First-principles data

[M06-HF] monoclinic trilead tetraoxide (Pb3O4) (space group #14): calculated band gap = 8.94 eV [measured: Pb3O4 (red lead, P42/mbc): band gap = 2.25 eV]
[MACE-MPA-0 (machine-learned potential)] ScPtAgZn (space group F-43m), (110) surface, 9.0 Å film: surface energy = 0.88 J/m²
[DFT-PBEsol] cubic intermetallic PtAg3 (space group #221), (311) surface plane, 6.0 Å film: density of states within about 0.2 eV of the Fermi level = 0.315 states/eV per atom
[DFT-HSE06] mitrofanovite Pt3Te4 (space group R-3m), Sc substituting for Pt (next to 3 Pt and 3 Te), 1 in 12: density of states within about 0.4 eV of the Fermi level = 0.313 states/eV per atom
[DFT-PBEsol] monoclinic intermetallic Ta5NbRu6 (space group #12): density of states within about 0.4 eV of the Fermi level = 0.673 states/eV per atom
[rVV10] triclinic Re2SSeTe2 (space group #2), 2D sheet, 2 layers: electron affinity = 4.21 eV
[SOGGA] cubic nickel arsenide Ni2As (space group #225), (111) surface plane, 15.6 Å film: density of states within about 0.2 eV of the Fermi level = 0.834 states/eV per atom
[DFT-r2SCAN] hexagonal rubidium zinc phosphide RbZnP (space group #187): volume = 26.1 Å³ per atom
[DFT-PBEsol] rhombohedral intermetallic BaPdNiGa (space group #160): density of states within about 0.4 eV of the Fermi level = 0.543 states/eV per atom
[PET-OMat-S (machine-learned potential)] orthorhombic intermetallic Cr2Pd6Ni (space group #69) (remark: not the ground state): shear modulus (Hill average) = 63.45 GPa, Young's modulus (Hill average) = 164.8 GPa, Poisson's ratio (Hill average) = 0.298, longitudinal speed of sound in a polycrystal = 4.629 km/s, transverse speed of sound in a polycrystal = 2.482 km/s, elastic Debye temperature = 339.6 K
[DFT-HSE06] RbAgS3 (space group C2/c): mean electron mass = 0.55 electron masses
[DFT-HSE06] CsCuZnSe2 (space group Cmme): calculated widest gap near the Fermi level = 3.016 eV, calculated gap between filled and empty levels = 3.016 eV
[DFT-HSE06] LiAc2FeO6 (space group Fm-3m), neutral Fe-on-Li antisite, 40-atom cell (remark: not the ground state): calculated widest gap near the Fermi level = 0.683 eV, calculated gap between filled and empty levels = 0.000 eV, net spin moment of the cell = 19 μB, largest spin moment on one atom = 3.784 μB
[DFT-PBEsol] Ti3AgTe6 (space group R-3): volume = 25.2 Å³ per atom
[r2SCAN+D3(BJ)+SOC] tetragonal intermetallic CaRhBi2 (space group #129), (101) surface plane, 8.2 Å film: work function = 3.99 eV
[DFT-PBEsol] orthorhombic scandium cobalt selenide Sc7Co2Se2 (space group #44), (010) surface plane, 13.8 Å film: surface energy = 1.91 J/m²
[DFT-HSE06] tetragonal intermetallic HfZrMoZn (space group #99), (110) surface plane, 7.1 Å film (remark: doubtful: it includes the strain energy of another functional's geometry): surface energy = 2.06 J/m²
[MACE-MPA-0 (machine-learned potential)] tetragonal intermetallic PtAgCu2 (space group #139) (remark: without LO-TO splitting): top optical phonon = 202 cm⁻¹
[PET-MAD-S 1.6 (machine-learned potential)] cubic intermetallic Sc2RhZn (space group #225): bulk modulus = 107 GPa
[DFT (LDA)] monoclinic KCNSe (space group #14), (010) surface plane, 11.2 Å film: ionization potential = 5.62 eV
[DFT (LDA)] orthorhombic Ag2BaGeS4 (space group #23), (001) surface plane, 11.9 Å film: ionization potential = 5.34 eV
[DFT-r2SCAN] hexagonal intermetallic LaPt6Ga4 (space group #187): density of states within about 0.4 eV of the Fermi level = 0.393 states/eV per atom
[DFT-HSE06] monoclinic ZrSrGeO5 (space group #15), tin atom occupying a zirconium lattice site, 1 in 4: calculated widest gap near the Fermi level = 5.420 eV, calculated gap between filled and empty levels = 5.420 eV
[DFT (LDA)] orthorhombic AlGa5P5Sb (space group #25), tin atom occupying a phosphorus lattice site (site 2 of 5), 1 in 20 (remark: doubtful): net spin moment of the cell = 0.000 μB, largest spin moment on one atom = 0.000 μB
[DFT-r2SCAN] Co4PtNi4 (space group I4/mmm), (110) surface, 15.9 Å film: net moment = 1.24 μB per atom
[r2SCAN+SOC] tetragonal yttrium tungsten oxide YW4O12 (space group #139): density of states within about 0.4 eV of the Fermi level = 0.216 states/eV per atom
[r2SCAN+SOC] tetragonal palladium gold arsenide Pd5AuAs (space group #123): density of states within about 0.4 eV of the Fermi level = 0.499 states/eV per atom
[DFT-r2SCAN] monoclinic ordered Mg0.625Zn0.375O (space group #10), lithium atom occupying a magnesium lattice site (site 2 of 3), 1 in 10: lattice constant a = 5.157 Å, lattice constant b = 2.997 Å, lattice constant c = 9.881 Å, mean distance from the doped site to its 6 nearest neighbours = 2.151 Å, change in volume per atom = -0.751 %
[DFT-PBEsol] orthorhombic titanium palladium silicide TiPdSi (space group #62), (001) surface plane, 11.0 Å film: surface energy = 2.52 J/m²
[DFT-r2SCAN] intermetallic Hf2MnRh, (110)-oriented film, about 9 Å thick, with Fe for the outermost Mn: density of states within about 0.2 eV of the Fermi level = 0.504 states/eV per atom, spin polarisation near the Fermi level = -28.05 %, largest spin moment on one atom = 1.724 μB
[DFT-HSE06] monoclinic indium gallium aluminum nitride InGa4Al2N7 (space group #8), neutral gallium on the aluminum site (site 1 of 2), 42-atom cell, from the pure elements (remark: doubtful: it includes the strain energy of another functional's geometry): defect formation energy = 1.77 eV
[DFT-r2SCAN] orthorhombic Sn2Si3C4Ge (space group #44): density of states within about 0.2 eV of the Fermi level = 0.213 states/eV per atom